Computed values

Hf₂Ni₄ZnAl (space group P-3m1) / r²SCAN+rVV10 (remark: doubtful: it includes the strain energy of another functional's geometry) / heat of formation: -0.53 eV per atom
keatite (silicon(IV) oxide) / r²SCAN+rVV10 / heat of formation: -3.04 eV per atom; vs measured: SiO2 (low quartz (α-quartz), P3121): formation enthalpy -910.9 kJ/mol, or -3.147 eV/atom (298 K)
K2TaBr4I2 (space group I4/mmm) / vdW-DF2 / heat of formation: -1.56 eV per atom
Ag₃ScAl₂O₆ (space group C2/m) / DFT (PBEsol) / heat of formation: -2.13 eV per atom
SrCaAu₃Ag (space group C2) / r2SCAN meta-GGA / heat of formation: -0.66 eV per atom
TaNb₂Mo₅ (space group I4/mmm) / r2SCAN meta-GGA / heat of formation: -0.13 eV per atom
Fe₅Ga (space group C2/m) / HSE06 hybrid DFT (remark: doubtful: it includes the strain energy of another functional's geometry) / heat of formation: -0.08 eV per atom
Sc4P2SbAsO16 (space group Immm) / DFT (PBEsol) / heat of formation: -2.42 eV per atom
Al₂MoW₄ (space group R-3m) / PET-OMat-S (machine-learned potential) / heat of formation: 0.02 eV per atom
SrAl2S4 (space group I422) / DFT-LDA / heat of formation: -1.57 eV per atom
Co₇Ni (space group Fm-3m) / SevenNet-l3i5 (machine-learned potential) / heat of formation: -0.01 eV per atom
Pt₃RhAl₄ (space group Im-3m) / SOGGA / heat of formation: -0.95 eV per atom
ZrPdGe (space group P2₁/m) / OFR2 (remark: doubtful: it includes the strain energy of another functional's geometry) / heat of formation: -0.93 eV per atom
Hg₆Cd₂Se₃STe₄ (space group Pm) / HSE06 hybrid DFT (remark: doubtful: it includes the strain energy of another functional's geometry) / heat of formation: -0.36 eV per atom
LiMgLa₂Au₄Zn₄ (space group C2/m) / HSE06 hybrid DFT / heat of formation: -0.58 eV per atom
monoclinic copper germanium sulphide / DFT (PBEsol) / heat of formation: -0.37 eV per atom; vs measured: formation enthalpy -226 kJ/mol (298 K, EMF)